Computed values

aqueous [Zr(O2)(H2O)6]²⁺, distorted dodecahedral, singlet, ligand bound by 2 O; ligand, in any protonation state: peroxide by ωB97M-V/SMD//B3LYP-D4 with no outer waters -> Zr charge in Knizia's intrinsic atomic orbital scheme 1.76 e, partial charge of the coordinated O2 group in the intrinsic atomic orbital basis -0.99 e, IAO charge per coordinated H2O (avg.) 0.21 e, maximum hydrogen IAO charge 0.446 e
oxidation of the Ge–Si bond in the SiGe cluster model Ge(SiH3)3-SiH3 by H2O2 in aqueous solution, 1 M etchant, 3 extra explicit solvent waters, competing path to the lowest found, oxidation in multiple steps by ωB97M-V/SMD//B3LYP-D4 (remark: this method missed its lab check; ωB97M-V's barriers for Ge and SiGe are far above those from measured etch rates) -> largest free energy barrier at 25 °C measured from the reactants or any preceding minimum 126.4 kJ/mol
Cl-atom loss on electron ionization of gaseous PtCl4 (products: PtCl3⁺ + Cl + 2 e⁻) by B2GP-PLYP-D3(BJ)//ωB97X-D3(BJ) (remark: not checked against measurements) -> thermochemical threshold at 0 K 11.62 eV
carbon-doped InAs (F-43m) with a dopant concentration of 5.6×10²⁰ atoms/cm³ (3.12% of the indium replaced), periodic impurity array (q = 0), undoped r2SCAN+rVV10 latt. params., w/o SOC by TASK on r²SCAN geometries (remark: not checked against measurements; its carriers are neither clearly free nor bound; the conduction band edge is ill-defined) -> energy of the lowest split conduction-band-edge level in the doped crystal relative to the undoped edge -0.561 eV, Bloch spectral weight of the lowest-lying level of the split CB edge 61 %, shift of the second-lowest split CBM level upon doping 0.640 eV, spectral weight of the second-lowest sublevel of the split CBM 32 %